{"compound": "Na2CdSnS4", "space_group": "I-4", "system": "(100) surface", "method": "DFT (r2SCAN)", "γ_surf [J m⁻²]": 0.43}
{"compound": "(304) Ta2NbRh3 surface", "space_group": "Pmma, No. 51", "method": "DFT (r2SCAN)", "E_vac − E_F [eV]": 4.51}
{"compound": "(010) columbite-type CdV2O6 surface", "method": "r2SCAN+rVV10", "γ_surf [J m⁻²]": 0.71}
{"compound": "Ca7Cu16ZnS16", "space_group": "C2, No. 5", "method": "r2SCANh", "density ρ [g cm⁻³]": 4.54, "E_compound − E_competing phases [meV/atom]": 29}
{"compound": "UMg2Rh5", "space_group": "I4/mmm, No. 139", "method": "DFT (r2SCAN)", "bulk modulus [GPa]": 165}
{"compound": "Mg8Cd8O15S", "space_group": "P1, No. 1", "method": "r2SCANh", "V/N [Å³/atom]": 11.6}
{"compound": "KCuZnTe2", "space_group": "Pnma, No. 62", "method": "hybrid DFT (HSE06)", "calculated E_gap [eV]": 1.46}
{"compound": "Sc3Sn", "space_group": "P63/mmc", "system": "(10-13) surface", "method": "DFT (r2SCAN)", "E_vac − E_F [eV]": 3.42}
{"compound": "Sn2O3", "space_group": "R-3, No. 148", "system": "point defect H_i", "method": "the study of a defect (r2SCAN+rVV10, against HSE06's band edges)", "formation energy of the defect with the Fermi level at mid-gap, under growth conditions that favour it [eV]": 1.59}
{"compound": "Ag2SnTeSe2", "space_group": "Cmc21", "method": "hybrid DFT (HSE06)", "valence-band N_v*K* at the HSE06 level": 0.9, "HSE06 hole effective mass along the lightest direction [mₑ]": 0.50, "HSE06 hole effective mass along the heaviest direction [mₑ]": 1.41, "minimum vertical separation between the two highest valence bands near the VBM (HSE06) [eV]": 0.06, "assured HSE06 complexity factor for holes": 0.9, "assured hole density-of-states effective mass (HSE06) [mₑ]": 0.62}
{"compound": "ZrAuAl", "space_group": "P6_3mc, No. 186", "method": "DFT (r2SCAN)", "shear modulus [GPa]": 73, "elastic modulus [GPa]": 184}
{"compound": "HoNiHg", "space_group": "Cmcm, No. 63", "method": "DFT (r2SCAN)", "shear modulus [GPa]": 34, "elastic modulus [GPa]": 89}
{"compound": "Hf3AlB8", "space_group": "P6/mmm", "method": "DFT (r2SCAN)", "elongation of the equilibrium crystal shape": 1, "flatness of the equilibrium crystal shape": 2.071, "fraction of the Wulff shape covered by the predominant {hkl} family [%]": 46, "area-weighted mean surface energy from the Wulff construction [J m⁻²]": 2.24, "energy of formation of a 5 nm nanocrystal [eV/atom]": -0.583, "sphericity of the equilibrium crystal shape": 0.86}
{"compound": "CaSn4Te5", "space_group": "I4/m, No. 87", "method": "r2SCAN+rVV10", "formation energy per atom [eV/atom]": -0.59}
{"compound": "(111) L12 Cu3Al surface", "method": "DFT (r2SCAN)", "F adsorption energy (r2SCAN) [eV]": -1.051}
{"compound": "PbCu2SiS4", "space_group": "P3_221, No. 154", "method": "DFT (r2SCAN)", "remark": "no self-trapped carrier was found", "self-trapped hole (STH) binding energy [eV]": 0.00}